r²SCAN on HSE06 geometries gives O on N's site next to interstitial H in BN in F-43m (charge +1, spin 1/2, about C3v symmetry, nucleus: B with 1 H at 1.22 Å and 3 N at 1.51 Å, 1.22 Å from the atom with the most spin) (remark: this charge is never the stable one) an e²qQ/h for ¹¹B of 0.11 MHz and a ∫(ρ↑ − ρ↓) dV over the atom's Voronoi cell of 0.265 electrons.